formula & symmetry & system & method & remark & result & experiment \\
\hline
AgCo2AlO4 & C2/m, No. 12 & - & GGA-PBEsol & - & density of states within about 0.2 eV of the Fermi level 0.332 states/eV per atom & - \\
Na2NiP2O7 & C2/c, No. 15 & - & PBE+U & - & volume 13.4 Å³/atom & - \\
ordered Ga0.375Al0.625As & P3m1, No. 156 & -1.2% (11-20) biaxial strain & LDA & - & calculated smallest direct gap 0.788 eV & - \\
Hf2TiSnO8 & P-42m, No. 111 & - & MACE-MPA-0 (machine-learned potential) & - & volume 11.0 Å³/atom & - \\
GeSi5 & P-6m2, No. 187 & - & HSE & - & calculated band gap 0.96 eV & - \\
SiGe & R3m & +2.4% biaxial strain in the (0001) plane, other dimensions held & GGA-PBE & doubtful: the gap is so narrow that the bands may be crossed or inverted & calculated band gap 0.06 eV & Si0.5Ge0.5 (alloy, amorphous): optical gap 1.45 eV (film, hydrogenated a-Si,Ge:H, about 50 at.% Ge, glow discharge, Tauc plot) \\
Sb2SSeI2 & - & sheet, +3% biaxial strain in its plane & HSE06@PBE & doubtful: the step to a band edge, which was taken from another method's bands, may not hold here & calculated band gap 2.25 eV & - \\
Pb2GeS3 & P-3m1, No. 164 & - & GGA-PBE & doubtful: the gap is so narrow that the bands may be inverted & mean electron effective mass 0.12 m_e & - \\
ordered In0.125Al0.875N & Cm, No. 8 & - & mBJ & - & mean electron effective mass 0.37 m_e & - \\
cubic CaZrO3 & Pm-3m & - & HSE06@PBE & - & calculated smallest direct gap 5.653 eV & - \\
ordered Mg0.75Zn0.25O & P4/mmm, No. 123 & - & optB88-vdW & - & formation energy -2.84 eV/atom & - \\
ZnSnBr6 & - & atomically thin sheet, biaxially strained in plane by +4% & GGA-PBEsol & doubtful & hole mass (harmonic mean over directions) 7.486 m_e & - \\